First-principles data

Hf2YKN4 [R-3m, rhombohedral] / r2SCAN / shear modulus μ 87 GPa / E 218 GPa
TaCsAs2 [I-42d, tetragonal], (100) slab / r2SCAN / specific surface energy 0.7 J m-2
ZnNb2Mg6 [P4/nmm, tetragonal] / r²SCAN+rVV10 / magnetization M 0.0 μB per atom
Zn3Si2As6H4 [I-42d, tetragonal] / evGW0 / calculated VBM–CBM gap 2.6 eV
ReB2 [R-3m] / optB86b-vdW / magnetization M 0.0 μB per atom
AlGaPt [F-43m, cubic] / r2SCAN / E_p,mid/E_p,max of the three principal plasma energies 1 / solar absorption efficiency of a flat surface 19 % / T_vis (daylight, 10 nm thick film) 54 % / −Re(ε)/Im(ε) at a wavelength of 633 nm 3.46 / reflectance at 633 nm 88 % / reflectance difference between polarizations at 633 nm 0 points
Zr7Al2MgN11 [Cm, monoclinic] / r2SCAN / energy relative to competing phases 79 meV atom⁻¹ / cohesive energy E_c 6.54 eV/atom / density of states at the Fermi energy 0.19 per eV per atom
alpha-MnSe / r²SCAN+U / formation enthalpy -0.9 eV/atom; vs experimental value: formation enthalpy -155.6 kJ/mol (cubic, 298 K)
AlS3O9Cl3 [P-3, trigonal], element: S, hole: whole / r²SCAN, with a whole hole / first-inflection energy of the sulfur K absorption edge with a full 1s core hole 2477.5 eV / S K-edge first-peak energy with a full core hole 2478.0 eV / absorption cross-section at the first S K-edge peak with a full core hole 0.293 Mb / S K-edge XANES main peak position with a full core hole 2480.9 eV
NiPb8Si6O21 [R-3c, rhombohedral] / r2SCAN / ρ 7.01 g/cm³ / energy relative to competing phases -5 meV atom⁻¹ / cohesive energy E_c 5.38 eV/atom
NaBeB3O6 [Pna21] / r2SCAN / optical dielectric constant 2.33 / frequency of the lowest-lying optic mode at the zone centre 60 cm^-1 / highest zone-centre vibrational frequency including the LO shift 1585 cm^-1 / average frequency ω_avg of the polar lattice vibrations 147 cm^-1
NbAs2 [C2/m], (10-1) surface / r2SCAN / workfunction 5.1 eV